DFT results

TaMnAl2 (P4/mmm) by HSE06 (remark: doubtful: it relaxed to a cell whose proportions differ from the given one's by over 8%) → net moment 0.87 μB/atom
SnZn₄Se₅ (I4/mmm, No. 139), pressure: 5 GPa by HSE06 → computed band gap 0.00 eV
V2Cu5Pd (P-4m2) by SevenNet-l3i5 (machine-learned potential) → shear modulus (Hill average) 37.61 GPa, Young's modulus (Hill average) 103.8 GPa, elastic constant C11 168.9 GPa, elastic constant C12 116.5 GPa, elastic constant C13 138.9 GPa, elastic constant C33 172.1 GPa
LiHf₂N₃ (P-3m1, No. 164) by PET-OMAD-S+D3(BJ) (machine-learned potential) → bulk modulus 160 GPa